Calculated properties

According to HSE06 on r2SCAN geometries, an O atom (bonded to 3 In; 3.14 Å from the defect) at interstitial H (charge -1; as a hydroxyl; nearest metals Zn at 2.4 Å, In at 2.6 Å, In at 2.9 Å, In at 3.0 Å and In at 3.0 Å) in amorphous InZnO_x (In/Zn = 5/1) (remark: such values missed their lab check; a learned potential made the glass; the structure isn't a minimum in HSE06; it may ionize in a larger cell; metals trap two of the electrons, and in HSE06 such forms are almost never as stable as charge +1; includes a lasting rearrangement of the glass) has a quadrupole coupling C_Q of ¹⁷O of 5.48 MHz.

According to LAK on r2SCAN geometries, an O atom (bonded to 2 In and 2 Zn; 3.62 Å from the defect) at interstitial H (charge +1; as a hydroxyl; nearest metals In at 2.6 Å, Zn at 2.6 Å, In at 2.7 Å, In at 2.7 Å and In at 3.0 Å) in amorphous In-Zn oxide (In:Zn = 2:1) (remark: such values missed their lab check; a learned potential made the glass; includes a lasting rearrangement of the glass) has a quadrupole coupling C_Q of ¹⁷O of -3.10 MHz.

According to HSE06 on r2SCAN geometries, an O atom (bonded to 1 In and 2 Ga; 3.57 Å from the defect) at interstitial H (charge +1; as a hydroxyl; nearest metals Ga at 2.4 Å, Ga at 2.5 Å, In at 2.5 Å, Ga at 2.6 Å and In at 2.8 Å) in amorphous InGaO_x (In/Ga = 1/2) (remark: such values missed their lab check; a learned potential made the glass) has a quadrupole coupling C_Q of ¹⁷O of 5.61 MHz.

According to r²SCAN, an O atom (bonded to 3 In and 1 Zn; 3.14 Å from the defect) at an O vacancy holding one H (charge +1; as H on metal; the missing O was bonded to 2 In and 2 Zn; nearest metals Zn at 2.0 Å, In at 2.1 Å, In at 2.1 Å, Ga at 3.7 Å and Ga at 3.7 Å) in a-In–Ga–Zn–O with cation ratio In:Ga:Zn = 5:1:6 (remark: such values missed their lab check; a learned potential made the glass; includes a lasting rearrangement of the glass) has a quadrupole coupling C_Q of ¹⁷O of 1.57 MHz and a field-gradient asymmetry η of 0.24.

According to r²SCAN, an O atom (bonded to 1 Ga and 2 Zn; 3.19 Å from the defect) at an O vacancy (charge 0; the missing O was bonded to 2 In and 2 Zn; nearest metals In at 1.6 Å, Zn at 1.8 Å, In at 2.3 Å, Zn at 2.5 Å and Zn at 3.4 Å) in amorphous In-Ga-Zn oxide (In:Ga:Zn = 2:1:3) (remark: such values missed their lab check; a learned potential made the glass) has a quadrupole coupling C_Q of ¹⁷O of 5.72 MHz and a field-gradient asymmetry η of 0.18.

According to HSE06 on r2SCAN geometries, an O atom (bonded to 2 In and 1 Zn; 2.79 Å from the defect) at an O vacancy (charge +2; the missing O was bonded to 3 In and 1 Zn; nearest metals In at 2.5 Å, In at 2.6 Å, Zn at 2.7 Å, In at 2.9 Å and In at 3.4 Å) in amorphous In-Ga-Zn oxide (In:Ga:Zn = 3:1:1) (remark: such values missed their lab check; a learned potential made the glass) has a quadrupole coupling C_Q of ¹⁷O of 3.04 MHz.

At the LAK on r2SCAN geometries level, an O atom (bonded to 3 In; 3.51 Å from the defect) at an O vacancy with one H 2.4 Å away (charge -1; as H on metal; the missing O was bonded to 2 In, 1 Ga and 1 Zn; the metals nearest to the vacant site are In at 1.5 Å, In at 1.8 Å, Zn at 2.6 Å, Ga at 2.9 Å and Zn at 3.7 Å) in a-In–Ga–Zn–O with cation ratio In:Ga:Zn = 5:1:3 (remark: such values missed their lab check; a learned potential made the glass; it may ionize in a larger cell; metals trap two of the electrons, and in HSE06 such forms are almost never as stable as charge +1) shows a quadrupole coupling C_Q of ¹⁷O of 5.15 MHz.

According to HSE06 on r2SCAN geometries, an O atom (bonded to 2 Ga and 1 Zn at 1.84 to 1.98 Å) in amorphous GaZnO_x (Ga/Zn = 2/1) (defect-free, quenched sample 4) (remark: such values missed their lab check; a learned potential made the glass) has a quadrupole coupling C_Q of ¹⁷O of -2.11 MHz.

According to r²SCAN, an O atom (neighbours Ga at 1.82 Å (which has 3 O), Ga at 1.88 Å (4 O), Zn at 2.05 Å (4 O); 2.54 Å from the defect) at an O vacancy holding one H (charge +1; as H on metal; the missing O was bonded to 1 Ga and 3 Zn; nearest metals Ga at 1.8 Å, Zn at 2.1 Å, Zn at 2.6 Å, Zn at 2.8 Å and Ga at 3.2 Å) in amorphous Ga-Zn oxide (Ga:Zn = 1:5) (remark: such values missed their lab check; a learned potential made the glass) has a quadrupole coupling C_Q of ¹⁷O of 5.11 MHz and a field-gradient asymmetry η of 0.66.

According to r²SCAN, an O atom (bonded to 1 In, 1 Ga and 1 Zn; to 1 In, 1 Ga and 2 Zn without the defect; 3.02 Å from the defect) at an O vacancy with one H 2.5 Å away (charge -1; as H on metal; the missing O was bonded to 2 In, 1 Ga and 1 Zn; the metals nearest to the vacant site are In at 1.8 Å, In at 1.9 Å, Ga at 2.3 Å, Zn at 2.5 Å and Zn at 3.7 Å) in amorphous In-Ga-Zn oxide (In:Ga:Zn = 1:3:2) (remark: such values missed their lab check; a learned potential made the glass; metals trap two of the electrons, and in HSE06 such forms are almost never as stable as charge +1) has a quadrupole coupling C_Q of ¹⁷O of 3.92 MHz and a field-gradient asymmetry η of 0.40.

At the HSE06 on r2SCAN geometries level, an O atom (bonded to 1 In and 2 Zn; 3.26 Å from the defect) at an O vacancy with one H 4.1 Å away (charge -1; as H on metal; the missing O was bonded to 2 In and 2 Zn; the metals nearest to the vacant site are Zn at 1.6 Å, In at 1.8 Å, In at 2.5 Å, In at 3.1 Å and Zn at 3.3 Å) in amorphous In-Zn oxide (In:Zn = 1:1) (remark: such values missed their lab check; a learned potential made the glass; metals trap two of the electrons, and in HSE06 such forms are almost never as stable as charge +1) shows a quadrupole coupling C_Q of ¹⁷O of 5.11 MHz.

At the r²SCAN level, an O atom (bonded to 2 In and 2 Zn; 3.54 Å from the defect) at interstitial H (charge -1; as a hydroxyl; nearest metals Zn at 2.2 Å, In at 2.5 Å, Zn at 2.5 Å, Zn at 2.6 Å and Zn at 2.7 Å) in amorphous InZnO_x (In/Zn = 1/2) (remark: such values missed their lab check; a learned potential made the glass; it may ionize in a larger cell; metals trap two of the electrons, and in HSE06 such forms are almost never as stable as charge +1; includes a lasting rearrangement of the glass) shows a quadrupole coupling C_Q of ¹⁷O of 1.61 MHz and a field-gradient asymmetry η of 0.80.

According to LAK on r2SCAN geometries, an O atom (bonded to 3 Ga; 3.73 Å from the defect) at an O vacancy holding two H (charge +2; as one H on metal and a hydroxyl; the missing O was bonded to 3 Ga; nearest metals Ga at 1.6 Å, Ga at 2.6 Å, Ga at 3.0 Å, Ga at 3.3 Å and Ga at 3.3 Å) in amorphous GaZnO_x (Ga/Zn = 5/1) (remark: such values missed their lab check; a learned potential made the glass) has a quadrupole coupling C_Q of ¹⁷O of 6.56 MHz.

According to r²SCAN, an O atom (bonded to 4 Zn; 2.83 Å from the defect) at interstitial H (charge -1; as a hydroxyl; nearest metals Zn at 2.5 Å, Zn at 2.6 Å, In at 2.7 Å, In at 2.8 Å and In at 3.1 Å) in a-In–Ga–Zn–O with cation ratio In:Ga:Zn = 1:3:6 (remark: such values missed their lab check; a learned potential made the glass; metals trap two of the electrons, and in HSE06 such forms are almost never as stable as charge +1) has a quadrupole coupling C_Q of ¹⁷O of 0.75 MHz and a field-gradient asymmetry η of 0.87.

At the r²SCAN level, an O atom (bonded to 1 In, 1 Ga and 2 Zn; 2.98 Å from the defect) at an O vacancy holding two H (charge 0; as two H on metals; the missing O was bonded to 1 In, 2 Ga and 1 Zn; nearest metals Ga at 2.0 Å, Ga at 2.2 Å, In at 2.3 Å, Zn at 2.8 Å and Ga at 3.4 Å) in a-In–Ga–Zn–O with cation ratio In:Ga:Zn = 2:3:1 (remark: such values missed their lab check; a learned potential made the glass) shows a quadrupole coupling C_Q of ¹⁷O of -1.13 MHz and a field-gradient asymmetry η of 0.85.

According to HSE06 on r2SCAN geometries, an O atom (bonded to 1 In and 2 Ga; 3.24 Å from the defect) at interstitial H (charge +1; as a hydroxyl; nearest metals Ga at 2.3 Å, Ga at 2.5 Å, In at 2.8 Å, Ga at 2.8 Å and In at 3.3 Å) in amorphous InGaO_x (In/Ga = 1/5) (remark: such values missed their lab check; a learned potential made the glass; includes a lasting rearrangement of the glass) has a quadrupole coupling C_Q of ¹⁷O of 3.42 MHz.

At the HSE06 on r2SCAN geometries level, an O atom (bonded to 1 In and 2 Ga; 2.87 Å from the defect) at an O vacancy holding one H (charge +1; as H on metal; the missing O was bonded to 1 In, 1 Ga and 1 Zn; nearest metals Ga at 1.9 Å, In at 2.1 Å, Zn at 2.2 Å, Ga at 3.5 Å and Zn at 3.6 Å) in a-In–Ga–Zn–O with cation ratio In:Ga:Zn = 1:4:1 (remark: such values missed their lab check; a learned potential made the glass) shows a quadrupole coupling C_Q of ¹⁷O of 6.93 MHz.

At the HSE06 on r2SCAN geometries level, an O atom (neighbours Zn at 1.88 Å (which has 4 O), Zn at 1.93 Å (3 O), In at 2.03 Å (5 O); 2.92 Å from the defect) at an O vacancy holding one H (charge -1; as H on metal; the missing O was bonded to 2 In and 2 Zn; nearest metals In at 2.0 Å, Zn at 2.0 Å, In at 2.1 Å, Zn at 2.3 Å and Ga at 3.4 Å) in amorphous In-Ga-Zn oxide (In:Ga:Zn = 2:1:2) (remark: such values missed their lab check; a learned potential made the glass; it may ionize in a larger cell; metals trap two of the electrons, and in HSE06 such forms are almost never as stable as charge +1) shows a quadrupole coupling C_Q of ¹⁷O of 3.33 MHz and a field-gradient asymmetry η of 0.77.

According to HSE06 on r2SCAN geometries, an O atom (bonded to 4 In and 1 Ga; 3.23 Å from the defect) at an O vacancy holding one H (charge -1; as H on metal; the missing O was bonded to 1 In and 2 Ga; nearest metals Ga at 1.6 Å, Ga at 1.6 Å, In at 2.3 Å, In at 3.4 Å and Ga at 3.6 Å) in amorphous InGaO_x (In/Ga = 1/1) (remark: such values missed their lab check; a learned potential made the glass; metals trap two of the electrons, and in HSE06 such forms are almost never as stable as charge +1; the sign means little, as η is near 1) has a quadrupole coupling C_Q of ¹⁷O of 2.04 MHz.

At the HSE06 on r2SCAN geometries level, an O atom (bonded to 3 Ga; to 4 Ga without the defect; 2.06 Å from the defect) at an O vacancy holding one H (charge -1; as H on metal; the missing O was bonded to 3 Ga; nearest metals Ga at 1.9 Å, Ga at 2.0 Å, Ga at 2.2 Å, Ga at 3.0 Å and Ga at 3.2 Å) in amorphous Ga2O3 (remark: such values missed their lab check; a learned potential made the glass; metals trap two of the electrons) shows a quadrupole coupling C_Q of ¹⁷O of 4.91 MHz.

At the HSE06 on r2SCAN geometries level, an O atom (bonded to 3 In and 1 Ga; 3.56 Å from the defect) at interstitial H (charge +1; as a hydroxyl; nearest metals In at 2.6 Å, In at 2.7 Å, In at 2.7 Å, Ga at 2.8 Å and In at 3.0 Å) in amorphous In-Ga-Zn oxide (In:Ga:Zn = 3:2:1) (remark: such values missed their lab check; a learned potential made the glass) shows a quadrupole coupling C_Q of ¹⁷O of -4.11 MHz.

At the LAK on r2SCAN geometries level, an O atom (bonded to 5 Zn; to 4 Zn without the defect; 3.34 Å from the defect) at interstitial H (charge -1; as a hydroxyl; nearest metals Zn at 2.4 Å, Zn at 2.6 Å, Zn at 2.6 Å, Zn at 2.6 Å and Zn at 2.7 Å) in amorphous GaZnO_x (Ga/Zn = 1/2) (remark: such values missed their lab check; a learned potential made the glass; metals trap two of the electrons, and in HSE06 such forms are almost never as stable as charge +1; includes a lasting rearrangement of the glass) shows a quadrupole coupling C_Q of ¹⁷O of -4.00 MHz.

At the r²SCAN level, an O atom (bonded to 3 In and 1 Zn; 2.94 Å from the defect) at an O vacancy with one H 2.1 Å away (charge -1; as H on metal; the missing O was bonded to 3 In and 1 Zn; the metals nearest to the vacant site are In at 1.6 Å, In at 1.8 Å, Zn at 2.4 Å, In at 2.8 Å and In at 3.5 Å) in a-In–Ga–Zn–O with cation ratio In:Ga:Zn = 10:1:1 (remark: such values missed their lab check; a learned potential made the glass; it may ionize in a larger cell; metals trap two of the electrons, and in HSE06 such forms are almost never as stable as charge +1) shows a quadrupole coupling C_Q of ¹⁷O of -3.71 MHz and a field-gradient asymmetry η of 0.75.

At the LAK on r2SCAN geometries level, an O atom (bonded to 2 Ga and 2 Zn; to 1 Ga and 2 Zn without the defect; 3.35 Å from the defect) at interstitial H (charge +1; as a hydroxyl; nearest metals Ga at 2.4 Å, Zn at 2.4 Å, Ga at 2.7 Å, Ga at 2.7 Å and Zn at 2.9 Å) in amorphous GaZnO_x (Ga/Zn = 1/1) (remark: such values missed their lab check; a learned potential made the glass; includes a lasting rearrangement of the glass) shows a quadrupole coupling C_Q of ¹⁷O of -3.19 MHz.